Relaxed structures from a DFT study of a free-standing 0.62 nm thick (010) film of TiSi2 (Fddd); with a the shortest axis and c the longest, 9 atomic layers, both faces Si-terminated and cut 0.72 Å above the next Ti layer, with 4.9 N atoms/nm² adsorbed in an ordered layer on the top face

They can include metastable forms, forms that only their symmetry keeps from distorting, and reference structures, such as a clean host or a free molecule. Many lattices were held, and may come from another functional.

A film (1 N, 6 Si and 3 Ti atoms), relaxed in PBEsol:
10
Lattice="4.7813 0 0 2.3906 4.2622 0 0 0 20.6" pbc="T T F"
Si 3.554 2.161 7.767
Ti 4.727 0.017 8.34
Si 5.954 2.142 8.864
Si 4.72 4.256 9.321
Ti 3.486 2.128 10.424
Si 7.002 4.232 10.993
Si 5.845 2.088 11.442
Ti 2.429 0.005 12.228
N 3.1 3.447 12.351
Si 3.834 2.006 13.086

A film (1 N, 6 Si and 3 Ti atoms), relaxed in PBEsol:
10
Lattice="4.7813 0 0 2.3906 4.2622 0 0 0 20.6" pbc="T T F"
Si 3.844 2.376 7.764
Ti 4.814 0.088 8.38
Si 1.321 2.168 8.991
Si 2.422 0.008 9.411
Ti 3.612 2.125 10.347
Si 0.109 0.058 11.112
Si 6.003 2.24 11.539
Ti 2.545 0.169 12.391
Si 3.94 2.331 13.123
N 3.29 0.974 13.83

A film (1 N, 6 Si and 3 Ti atoms), relaxed in PBEsol:
10
Lattice="4.7813 0 0 2.3906 4.2622 0 0 0 20.6" pbc="T T F"
Si 3.54 2.197 7.723
Ti 4.741 0.076 8.28
Si 5.91 2.226 8.851
Si 2.363 0.112 9.329
Ti 3.57 2.254 10.391
Si 4.679 0.08 10.947
Si 5.981 2.206 11.432
Ti 2.259 0.125 12.463
Si 4.126 1.796 13.042
N 1.106 1.465 13.132

A film (1 N, 6 Si and 3 Ti atoms), relaxed in PBEsol:
10
Lattice="4.7813 0 0 2.3906 4.2622 0 0 0 20.6" pbc="T T F"
Si 3.486 2.004 7.783
Ti 2.41 4.223 8.431
Si 5.938 2.131 8.912
Si 2.414 0.028 9.416
Ti 3.581 2.172 10.389
Si 4.729 0.032 11.202
Si 5.986 2.25 11.456
Ti 2.334 0.064 12.251
N 0.771 0.915 12.77
Si 4.037 1.918 13.044

A film (1 N, 6 Si and 3 Ti atoms), relaxed in r2SCAN:
10
Lattice="4.7813 0 0 2.3906 4.2622 0 0 0 20.6" pbc="T T F"
Si 3.404 1.929 7.751
Ti 2.424 4.207 8.404
Si 5.927 2.132 8.933
Si 2.431 0.038 9.398
Ti 3.592 2.184 10.376
Si 4.731 0.039 11.228
Si 5.985 2.264 11.461
Ti 2.35 0.079 12.271
N 0.778 0.931 12.765
Si 4.064 1.932 13.069

A film (1 N, 6 Si and 3 Ti atoms), relaxed in PBEsol:
10
Lattice="4.7813 0 0 2.3906 4.2622 0 0 0 20.6" pbc="T T F"
Si 3.822 2.365 7.709
Ti 4.681 0.014 8.338
Si 1.197 2.084 8.977
Si 4.674 4.188 9.384
Ti 3.518 2.075 10.292
Si 7.07 4.188 11.06
Si 1.168 2.007 11.52
Ti 4.609 4.05 12.342
Si 3.25 1.844 13.105
N 3.889 3.22 13.782

A film (1 N, 6 Si and 3 Ti atoms), relaxed in r2SCAN:
10
Lattice="4.7813 0 0 2.3906 4.2622 0 0 0 20.6" pbc="T T F"
Si 3.925 2.375 7.656
Ti 7.087 4.242 8.296
Si 1.186 2.056 9.024
Si 4.68 4.171 9.328
Ti 3.515 2.053 10.263
Si 7.097 4.186 11.027
Si 1.174 2.018 11.54
Ti 4.606 4.064 12.387
Si 3.199 1.866 13.182
N 3.798 3.266 13.806
